DFT results

crystal, space group, system, theory, remark, result
Au6Cd, R-3, -, GGA-PBEsol, -, density 17.67 g/cm³; mean distance to the nearest neighbour 2.794 Å; lattice constant a 12.20 Å; lattice constant c 2.832 Å; mean distance from the Cd site to its 8 nearest neighbours 2.860 Å
monoclinic ordered WSe₀.₅Te₁.₅, Pm, "+2.25% biaxial strain in (001), no Poisson relaxation", revTPSS, -, calculated band gap 0.0 eV
tetragonal CsRbMg₂Bi₂, P4mm, -, PET-MAD-S 1.6 (machine-learned potential), -, elastic constant C44 9.02 GPa; Poisson's ratio (Hill average) 0.226; longitudinal speed of sound in a polycrystal 2.625 km/s; transverse speed of sound in a polycrystal 1.562 km/s; elastic Debye temperature 154.2 K
monoclinic MnFe₆, C2/m, "uniaxial ε_[010] = +3%, ε⊥ = 0", N12, not the ground state; doubtful, density of states within about 0.2 eV of the Fermi level 1.554 states/eV per atom; spin polarisation near the Fermi level 0.14 %; largest spin moment on one atom 1.283 μB
Au2NbSe, R-3m, -, r²SCAN, -, density of states within about 0.2 eV of the Fermi level 0.598 states/eV per atom; mean Fermi velocity 3.694 10⁵ m/s
monoclinic Fe₃Co₂Ni, C2/m, under 9 GPa, PBEsol+DMFT, -, largest lasting moment of a d shell in the paramagnet 1.420 μB; largest instantaneous moment of a d shell 2.207 μB; mass enhancement of the quasiparticles 2.463
RuPtCuAl3, Pmm2, -, SCAN+rVV10, -, density of states within about 0.2 eV of the Fermi level 0.538 states/eV per atom; spin polarisation near the Fermi level -29.76 %; largest spin moment on one atom 1.490 μB
tetragonal AgCdPS₄, I-4, constrained to the NaCdPS₄ lattice, WC, -, electron effective mass 0.24 electron masses